{"compound": "rearranged form of bare monoclinic HfO2(001), then modified (added HCl: 5.7 per nm²)", "system": "recoil ejection of HfCl from the surface, kick along the outward normal to the group HfCl as a whole, which has 5 Hf-O and 1 Hf-Cl bonds to the surface and whose Hf lies 2.21 Å below the highest atom, 1.06 nm² cell at 0 K", "method": "r²SCAN molecular dynamics", "remark": "not checked against measurements", "outward translational energy of desorbed HfCl2(OH)2 (estimated, 17.34 eV recoil) [eV]": 4.64, "outward translational energy of desorbed HfCl2(OH)2 (estimated, 28.9 eV recoil) [eV]": 16.04}